Computed values

Within HSE06 hybrid DFT, orthorhombic lanthanum yttrium oxide(001) (8.8 Å film) is found to have a mean distance to the nearest neighbour of 2.245 Å, a distance between the film's outermost nuclei of 7.433 Å and a shortest distance between two atoms of 2.174 Å.